Computed values

CuAu-ordered GaAlAs2 (P-4m2), Bi on Al's site, an ordered alloy by G₀W₀@r²SCAN + r²SCAN relaxation energies (remark: spin-orbit coupling matters here, and is left out; not converged with the cell's size; not checked against measurements) => double donor level (+2/+1) above Ev 0.49 eV, donor level (+1/0) above Ev 1.04 eV
amorphous In-Ga-Zn oxide (In:Ga:Zn = 1:2:1), O atom (bonded to 2 In and 2 Ga; 2.53 Å from the defect) at interstitial H (charge -1; as H on metal; nearest metals Zn at 1.6 Å, Ga at 1.8 Å, In at 3.1 Å, Ga at 3.2 Å and Ga at 3.2 Å) by r²SCAN (remark: not checked against measurements; a learned potential made the glass; usually not the lowest form at this charge; without the cell's charged background, about 0.2 eV higher per unit of positive charge; with the core hole its sign may differ) => initial-state ΔBE(O 1s) vs. the O mean in the defect-free film -0.39 eV, initial-state chemical shift of the O 1s XPS binding energy from the same atom's defect-free value -0.27 eV
amorphous SiOCN (hydrogen content 11 at.%, cell composition Si40O40N18C10H14), reaction Si-N + HCl → Si-Cl + H-N of one molecule with one Si-N bond, at one 1.75 Å bond picked for a low product, with the attacked Si bonded to 2 O and 2 N, and the leaving N to 3 Si at angles of 125° and 126° to the bond by rev-vdW-DF2 on r²SCAN+rVV10 geometries (remark: not checked against measurements; the glass is a bond-switching model) => E(pre-reaction complex) − E(empty glass) − E(free molecule) -0.50 eV
a-InGaZnO4, O atom (bonded to 2 In, 1 Ga and 1 Zn; 2.94 Å from the defect) at an O vacancy holding one H (charge +1; as H on metal; the missing O was bonded to 1 In and 2 Ga; nearest metals Ga at 1.9 Å, Ga at 2.1 Å, In at 2.3 Å, Zn at 2.8 Å and Zn at 3.1 Å) by r²SCAN (remark: not checked against measurements; a learned potential made the glass; includes a lasting rearrangement of the glass; without the cell's charged background, about 0.2 eV higher per unit of positive charge; with the core hole its sign may differ) => initial-state ΔBE(O 1s) vs. the O mean in the defect-free film -0.06 eV, initial-state chemical shift of the O 1s XPS binding energy from the same atom's defect-free value -0.02 eV